{"formula": "AuNi9In2", "sg": "Cmmm", "case": "at 6 GPa", "xc": "optB88-vdW", "near-Fermi-level density of states (DOS, window half-width ≈ 0.4 eV) [states/eV per atom]": 1.175, "spin polarization near the Fermi level [%]": -32.43, "max. atomic spin moment m_s [μB]": 0.316}
{"formula": "CuCo₂Te₄", "sg": "Fd3̄m", "xc": "PBE", "near-Fermi-level density of states (DOS, window half-width ≈ 0.4 eV) [states/eV per atom]": 0.434}
{"formula": "InAuO", "sg": "Pma2", "xc": "rev-vdW-DF2", "near-Fermi-level density of states (DOS, window half-width ≈ 0.4 eV) [states/eV per atom]": 0.167}
{"formula": "TiHf₂NbO₈", "sg": "Cmm2", "xc": "PBE", "remark": "doubtful", "near-Fermi-level density of states (DOS, window half-width ≈ 0.4 eV) [states/eV per atom]": 0.318, "spin polarization near the Fermi level [%]": 64.62}
{"formula": "PtNi₃Si₄", "sg": "Pm", "xc": "TPSS", "near-Fermi-level density of states (DOS, window half-width ≈ 0.4 eV) [states/eV per atom]": 0.269}
{"formula": "HfW2TiO8", "sg": "Cmm2", "case": "+1.5% biaxial strain in the (001) plane, other dimensions held", "xc": "PBE", "near-Fermi-level density of states (DOS, window half-width ≈ 0.4 eV) [states/eV per atom]": 0.442, "energy relative to the unstrained structure [meV/atom]": 7.746, "average in-plane stress (σ_xx + σ_yy)/2 (tensile > 0) [GPa]": 7.368}
{"formula": "Al₄Nb₃C₆", "sg": "R3̄m", "xc": "PBE", "near-Fermi-level density of states (DOS, window half-width ≈ 0.4 eV) [states/eV per atom]": 0.265}
{"formula": "NbAlBi", "sg": "Cc", "case": "cell parameters taken from NbGaBi", "xc": "LDA", "near-Fermi-level density of states (DOS, window half-width ≈ 0.4 eV) [states/eV per atom]": 0.606}
{"formula": "PdSe₂ (palladium diselenide)", "sg": "Pa3̄", "case": "biaxially strained by +1.6% in the (111) plane", "xc": "r²SCAN+rVV10", "near-Fermi-level density of states (DOS, window half-width ≈ 0.4 eV) [states/eV per atom]": 0.553}
{"formula": "Ti3Mo5N8", "sg": "Pmm2", "case": "+1.5% uniaxial strain along [001]", "xc": "PBEsol", "near-Fermi-level density of states (DOS, window half-width ≈ 0.4 eV) [states/eV per atom]": 0.330}
{"formula": "Mn3PtO", "sg": "P-4m2", "xc": "r2SCAN", "near-Fermi-level density of states (DOS, window half-width ≈ 0.4 eV) [states/eV per atom]": 0.376, "max. atomic spin moment m_s [μB]": 4.102}
{"formula": "ordered Nb₄NiSn₀.₅Si₀.₅", "sg": "P422", "xc": "PBE", "near-Fermi-level density of states (DOS, window half-width ≈ 0.4 eV) [states/eV per atom]": 0.862}
{"formula": "NbAl5", "sg": "P6322", "case": "+1.6% uniaxial strain along [0001], other dimensions held", "xc": "PBE", "remark": "doubtful: the average over energy may be far from the value at the Fermi level itself, and can even change the other way", "near-Fermi-level density of states (DOS, window half-width ≈ 0.4 eV) [states/eV per atom]": 0.511}
{"formula": "Zr₂Pt₃S₂Se₈", "sg": "P3̄m1", "case": "uniaxially strained by +2.4% along [112̄0]", "xc": "optB88-vdW", "near-Fermi-level density of states (DOS, window half-width ≈ 0.4 eV) [states/eV per atom]": 0.191}
{"formula": "MoCrB4", "sg": "P6/mmm", "case": "+0.75% uniaxial strain along [1-100]", "xc": "PBE", "near-Fermi-level density of states (DOS, window half-width ≈ 0.4 eV) [states/eV per atom]": 0.452, "max. atomic spin moment m_s [μB]": 1.941, "energy relative to the unstrained structure [meV/atom]": 0.737, "longitudinal stress in uniaxial tension (+) or compression (−) [GPa]": 3.911}
{"formula": "InAl₄PN₆", "sg": "P3m1", "xc": "LDA", "near-Fermi-level density of states (DOS, window half-width ≈ 0.4 eV) [states/eV per atom]": 0.080}